First-principles data

amorphous 1:4:1 indium-gallium-zinc oxide, O atom (bonded to 3 Ga; 1.90 Å from the defect) at interstitial H (charge -1; as a hydroxyl; nearest metals Ga at 2.4 Å, Ga at 2.5 Å, Ga at 2.6 Å, Ga at 3.0 Å and In at 3.1 Å) / LAK on r2SCAN geometries (remark: such values missed their lab check; a learned potential made the glass; metals trap two of the electrons, and in HSE06 such forms are almost never as stable as charge +1) / quadrupole coupling C_Q of ¹⁷O: 3.96 MHz
amorphous In-Ga oxide (In:Ga = 3:1), O atom (bonded to 2 In and 1 Ga; 2.92 Å from the defect) at an O vacancy with one H 3.6 Å away (charge -1; as H on metal; the missing O was bonded to 3 In and 1 Ga; the metals nearest to the vacant site are Ga at 1.3 Å, In at 1.7 Å, In at 2.6 Å, In at 2.6 Å and In at 3.7 Å) / HSE06 on r2SCAN geometries (remark: such values missed their lab check; a learned potential made the glass; metals trap two of the electrons, and in HSE06 such forms are almost never as stable as charge +1) / quadrupole coupling C_Q of ¹⁷O: 4.48 MHz
indium gallium oxide (amorphous, 1 In per 1 Ga), O atom (bonded to 3 In; 3.49 Å from the defect) at an O vacancy with one H 3.7 Å away (charge -1; as H on metal; the missing O was bonded to 1 In and 2 Ga; the metals nearest to the vacant site are In at 1.5 Å, In at 2.0 Å, In at 2.4 Å, In at 3.3 Å and Ga at 3.3 Å) / HSE06 on r2SCAN geometries (remark: such values missed their lab check; a learned potential made the glass; it may ionize in a larger cell; metals trap two of the electrons, and in HSE06 such forms are almost never as stable as charge +1) / quadrupole coupling C_Q of ¹⁷O: 5.98 MHz
indium gallium oxide (amorphous, 1 In per 5 Ga), O atom (bonded to 1 In and 2 Ga; 2.34 Å from the defect) at interstitial H (charge +1; as a hydroxyl; nearest metals Ga at 2.4 Å, Ga at 2.5 Å, Ga at 2.6 Å, Ga at 3.0 Å and Ga at 3.4 Å) / LAK on r2SCAN geometries (remark: such values missed their lab check; a learned potential made the glass) / quadrupole coupling C_Q of ¹⁷O: 5.70 MHz
amorphous 2:3:1 indium-gallium-zinc oxide, O atom (bonded to 1 In, 2 Ga and 1 Zn at 1.89 to 2.33 Å), defect-free, melt-quenched sample 4 / r2SCAN with semicore states (remark: such values missed their lab check; a learned potential made the glass) / quadrupole coupling C_Q of ¹⁷O: -2.81 MHz
amorphous In-Zn oxide (In:Zn = 5:1), O atom (bonded to 4 In; 2.50 Å from the defect) at an O vacancy (charge +2; the missing O was bonded to 4 In; nearest metals In at 2.0 Å, In at 2.5 Å, In at 2.9 Å, In at 3.0 Å and Zn at 3.2 Å) / r²SCAN (remark: such values missed their lab check; a learned potential made the glass; includes a lasting rearrangement of the glass) / quadrupole coupling C_Q of ¹⁷O: 1.65 MHz / field-gradient asymmetry η: 0.30
amorphous 1:3:2 indium-gallium-zinc oxide, O atom (bonded to 1 In, 1 Ga and 1 Zn; 2.47 Å from the defect) at interstitial H (charge -1; as H on metal; nearest metals In at 1.8 Å, In at 2.3 Å, Ga at 2.4 Å, Ga at 2.7 Å and Ga at 3.1 Å) / HSE06 on r2SCAN geometries (remark: such values missed their lab check; a learned potential made the glass; usually not the lowest form at this charge; includes a lasting rearrangement of the glass; the sign means little, as η is near 1) / quadrupole coupling C_Q of ¹⁷O: -5.25 MHz
indium gallium oxide (amorphous, 1 In per 2 Ga), O atom (bonded to 1 In and 2 Ga; to 1 In and 3 Ga without the defect; 2.04 Å from the defect) at an O vacancy (charge +2; the missing O was bonded to 2 In and 1 Ga; nearest metals Ga at 2.2 Å, In at 2.5 Å, Ga at 2.5 Å, In at 2.9 Å and In at 3.5 Å) / HSE06 on r2SCAN geometries (remark: such values missed their lab check; a learned potential made the glass) / quadrupole coupling C_Q of ¹⁷O: 4.83 MHz
amorphous Ga-Zn oxide (Ga:Zn = 5:1), O atom (bonded to 3 Ga; 3.19 Å from the defect) at interstitial H (charge +1; as a hydroxyl; nearest metals Ga at 2.4 Å, Ga at 2.4 Å, Ga at 2.4 Å, Ga at 2.5 Å and Ga at 2.9 Å) / LAK on r2SCAN geometries (remark: such values missed their lab check; a learned potential made the glass) / quadrupole coupling C_Q of ¹⁷O: 5.67 MHz
indium zinc oxide (amorphous, 1 In per 1 Zn), O atom (bonded to 1 In and 3 Zn at 2.04 to 2.14 Å), defect-free, melt-quenched sample 6 / LAK on r2SCAN geometries (remark: such values missed their lab check; a learned potential made the glass) / quadrupole coupling C_Q of ¹⁷O: -2.32 MHz
gallium zinc oxide (amorphous, 2 Ga per 1 Zn), O atom (bonded to 3 Ga; 3.44 Å from the defect) at an O vacancy holding one H (charge +1; as H on metal; the missing O was bonded to 2 Ga and 2 Zn; nearest metals Zn at 1.9 Å, Ga at 1.9 Å, Zn at 2.4 Å, Ga at 2.4 Å and Zn at 3.4 Å) / HSE06 on r2SCAN geometries (remark: such values missed their lab check; a learned potential made the glass) / quadrupole coupling C_Q of ¹⁷O: 5.33 MHz
amorphous In-Ga-Zn oxide (In:Ga:Zn = 10:1:1), O atom (bonded to 3 In and 1 Ga; to 2 In and 1 Ga without the defect; 2.65 Å from the defect) at two interstitial H from a split H2 (charge 0; as one H on metal and a hydroxyl; the metals nearest to either H are In at 1.9 Å, In at 2.0 Å, In at 2.5 Å, In at 2.6 Å and In at 2.7 Å) / r²SCAN (remark: such values missed their lab check; a learned potential made the glass) / quadrupole coupling C_Q of ¹⁷O: 2.98 MHz / field-gradient asymmetry η: 0.86